DFT results

Ru (ruthenium metal) [P6_3/mmc], Sb solute atom at an Ru lattice site near the I1 SF on (0001); RPBE on r²SCAN geometries (remark: not checked against measurements; the reference site may not be converged); segregation energy (on the site nearest the fault plane, negative if bound): -0.502 eV
Ti(0001) with one top-layer Ti atom replaced by C, C relaxes off the site; RPBE on rescaled rev-vdW-DF2 geometries (remark: the same calculation in rev-vdW-DF2 missed its lab check on pure metals; magnetic, but relaxed without spin; a whole plane shifted sideways, so it may depend on the slab's size; reference state: metastable, as a structure with a displaced host atom lies over 1 eV lower); segregation energy (from the like site 4.5 Å deep, negative if this site is favored): -1.14 eV
Ir (iridium) [Fm-3m], Ir-site P at the (111) ISF; r²SCAN (remark: not checked against measurements; a lower structure may be missing); segregation energy (on the site nearest the fault plane, negative if bound): -0.355 eV
Mo [Im-3m], S on Mo's site at the top of the slip by 1/2[1-11] on (110); PBEsol on r²SCAN geometries (remark: not checked against measurements; the reference site may not be converged); segregation energy (on the site nearest the fault plane, negative if bound): -1.109 eV